1. initially bare tetragonal SrTiO3(001), SrO-ended, after adsorbing 7.4 HCl per nm², 1.21 nm² cell: r2SCAN+rVV10 (remark: a rebuilt layer, which a real surface needn't reach; from a provisional projection) mean ICOHP of the intact back bonds to Sr, Ti before the modification (surface O bonded to 1 H of the added atoms) -2.36 eV, mean ICOHP of the intact back bonds to Sr, Ti after the modification (surface O bonded to 1 H of the added atoms) -1.69 eV